WBO4 (I-4) was studied in r²SCAN (remark: doubtful), where its cell parameter a equals 5.526 Å.
ordered Zr0.5Ti0.5Si (Pmmm, no. 47) was studied in DFT-LDA, where its heat of formation equals -0.60 eV/atom.
Ti6AlSn (P-6m2) (1 + 1 superlattice) was studied in DFT-LDA, where its theoretical E_g equals 0.00 eV.
Within AM05, rutile TiO2 (P42/mnm) is found to have a median energy of optical transitions of 4.429 eV.
ScSF (P4/nmm, no. 129) was studied in DFT-LDA, where its CBM effective mass equals 0.46 m_e.
Within HSE, Hf3Zr3PtPd (R-3, no. 148) ((2,2) superlattice) is found to have a heat of formation of -0.45 eV/atom.
Au2Ga (I4/mmm, no. 139) was studied in GGA-PBEsol, where its stiffness matrix element C33 equals 173.8 GPa, its stiffness matrix element C44 equals 11.85 GPa, its highest phonon frequency at q = 0 for the cell used in the calculation equals 132.4 cm-1, its Poisson's ratio from the Hill-averaged bulk and shear moduli equals 0.468, its longitudinal wave speed c_L in a polycrystal equals 3.016 km/s and its v_t (polycrystal) equals 0.738 km/s.
Within HSE, Ba2Pt2InSnGe4 (P4mm, no. 99) ((1,1) superlattice) is found to have an average volume per atom of 23.4 Å³/atom.
Within GGA-PBEsol, Mn3Fe3Ge2 (Pmmn, no. 59) ((2,2) superlattice) (remark: doubtful) is found to have a DOS within ~0.4 eV of E_F of 0.889 states/eV per atom, a spin polarization near E_F of 38.44 % and a maximum local spin moment of 2.525 μB.
An ultrathin sheet of cobalt monoselenide (parallel-stacked bilayer, Se on top of Se) was studied in DFT-LDA, where its DOS within ~0.2 eV of E_F equals 0.979 states/eV per atom and its interlayer binding energy of the bilayer equals 0.236 J/m^2.
Within PET-OMat-S (machine-learned potential), ordered NbIrSi0.5Ge0.5 (P-6m2, no. 187) is found to have a bulk modulus B_0 of 230 GPa.
Zr8MnNi (C2/m, no. 12) ((1,1) superlattice) was studied in MACE-MPA-0 (machine-learned potential), where its Voigt–Reuss–Hill shear modulus equals 27.16 GPa, its Hill-averaged Young's modulus equals 74.56 GPa, its Poisson's ratio from the Hill-averaged bulk and shear moduli equals 0.372, its longitudinal wave speed c_L in a polycrystal equals 4.422 km/s, its v_t (polycrystal) equals 1.994 km/s and its θ_D^el equals 244.6 K.
Within r²SCAN, ordered Ca2Pt2Zn0.5Cd0.5 (Pmmm, no. 47) ((1,1) superlattice) is found to have an average volume per atom of 21.6 Å³/atom.
Ba2SrMgSe2S2 (P2/m, no. 10) ((2,2) superlattice) was studied in HSE, where its average volume per atom equals 29.1 Å³/atom.
Within PET-MAD-S 1.6 (machine-learned potential), ordered NaSr0.5Ca0.5Sb (P-4m2, no. 115) ((1,1) superlattice) is found to have a bulk modulus B_0 of 27 GPa.
Within GGA-PBEsol, In3GaTeSeS2 (Pm) (3 + 3 superlattice) is found to have a mean nearest-neighbour (NN) distance of selenium for a coordination number of 3 of 2.634 Å and a mean nearest-neighbour (NN) distance of tellurium for a coordination number of 3 of 2.760 Å.
ordered Nb2Te2Se0.5S0.5 (P2/m, no. 10) ((2,2) superlattice) was studied in GGA-PBEsol, where its DOS within ~0.4 eV of E_F equals 0.400 states/eV per atom.
Sr2OTe (P4/nmm, no. 129) was studied in GGA-PBEsol, where its CBM effective mass equals 0.34 m_e.
An ultrathin sheet of Po2Bi2S (bilayer, 180° twist, Po on top of Po) was studied in r2SCAN+D3(BJ), where its E_vac − E_CBM equals 4.26 eV.
SrPt2Ge (R-3m, no. 166) was studied in GGA-PBEsol, where its average volume per atom equals 21.7 Å³/atom.
BaMg2AuCd (I4mm) was studied in HSE, where its DOS within ~0.4 eV of E_F equals 0.572 states/eV per atom.
Within r²SCAN, ordered Sc0.5Ga0.5N (Pmc2_1, no. 26) is found to have an average volume per atom of 12.9 Å³/atom.
Within r²SCAN, ordered Sr0.5Ca0.5F2 (P4/nmm, no. 129) ((2,2) superlattice) is found to have a theoretical E_g of 7.67 eV.
ordered Mg0.5Zn0.5SnSb2 (I-4, no. 82) ((3,3) superlattice) was studied in HSE, where its theoretical E_g equals 0.67 eV.